| Crystal | Space group | System | Method | Result |
|---|---|---|---|---|
| BiY3Se6 | Pm, No. 6 | - | r2SCAN+D3(BJ) | wavenumber of the lowest-lying optical phonon at the Brillouin zone centre (negative if imaginary) 46.41 1/cm |
| Ca4As2HBr | R-3m | on the lattice of Sr4As2HBr | DFT-LDA | calculated direct band gap 1.669 eV |